quartz (SiO2) (space group #154), hydrogen-vacancy pair (H_i–Va_Si), charge 0, spin 1/2, about C1 symmetry, nucleus: O with 1 O at 1.33 Å and 1 Si at 1.71 Å, part of the defect, 1.33 Å from the atom with the most spin; HSE; site-projected net spin of p character (PAW sphere) 0.207 electrons
amorphous InGaZnO4 with a low mass density of 4.75 g cm⁻³, In atom (neighbours O at 2.06, 2.09, 2.11 and 2.12 Å; nearest metal Ga at 3.12 Å; 2.24 Å from the defect) at an O vacancy (charge +1; the missing O was bonded to 3 In; nearest metals In at 2.0 Å, In at 2.2 Å, In at 2.3 Å, Ga at 3.3 Å and Ga at 3.7 Å); HSE06 on r2SCAN geometries (remark: a learned potential made the glass; this form is never the stable one in HSE06); s-orbital spin population in the atom's PAW sphere 0.016 electrons; spin-up minus spin-down p occupancy of the atom's PAW sphere 0.010 electrons; local d spin magnetization in the PAW sphere 0.005 electrons